{"compound": "hydroxyl-covered (-111) face of monoclinic-phase HfO2 with 2.3 singly coordinated and 2.3 bridging OH species per nm²", "system": "reaction Ru(dmbd)(CO)3 → RuC9H10O3* (in which the surface's O-H bond parts; Ru(dmbd)(CO)3 = tricarbonyl(2,3-dimethylbutadiene)ruthenium), A = 1.31 nm² per cell", "method": "HSE06-D3(BJ)//r²SCAN+rVV10", "remark": "not checked against measurements", "E(adsorbed products) − E(separated reactants) [eV]": -1.05}